DFT results

1. rupture of the Si–N linkage of Si(NH₂)(OH)₂-N(SiH₃)₂, a molecular model of silicon nitride, by F⁻ together with NH₄⁺ in aqueous medium, 3 further explicit waters, etchant at 1 mol/L, its parts already together, associative path: LC-ωPBE-D3(BJ)/SMD//B3LYP-D4 (remark: this method missed its lab check; ωB97M-V's Si-N barriers are far below those from measured etch rates) Gibbs energy barrier at 25 °C (largest rise from the reactants or any minimum reached first) 49.2 kJ/mol, log10 of the Eyring rate per bond in s⁻¹ (25 °C, 1 mol/L of preassociated etchant) 4.2